DFT results

crystal, symmetry, case, functional, remark, result
Sn2AlNbO6, Pmm2, on the lattice of Pb2AlNbO6, HSE12, -, calculated bandgap 2.59 eV
GaAl3B2As6, "P3m1, No. 156", -, DFT-PBEsol, -, atomic volume 19.7 A^3/atom
Li2AcAlTe3S, "Cm, No. 8", -, DFT-PBEsol, -, average electronic part of the relative permittivity 8.176; direction-averaged n(0) 2.859
Hf2TiN2, "R-3m, No. 166", -, PET-MAD-S 1.6 (machine-learned potential), -, ΔHf -1.58 eV atom⁻¹
cubic Mn2FeGa, -, "-3% (001) biaxial strain, out-of-plane dimension fixed", revTPSS, doubtful, calculated bandgap 0.00 eV
CdO, "I4/m, No. 87", -, DFT (r2SCAN), -, frequency of the lowest Γ-point optical mode (negative values denote imaginary frequencies) 34.16 cm⁻¹
Sn2SSeTe2, "C2, No. 5", -, DFT-PBEsol, -, frequency of the lowest Γ-point optical mode (negative values denote imaginary frequencies) 43.87 cm⁻¹
In2PbBr6, "R3, No. 146", -, PET-MAD-S 1.6 (machine-learned potential), -, frequency of the lowest Γ-point optical mode (negative values denote imaginary frequencies) 33.98 cm⁻¹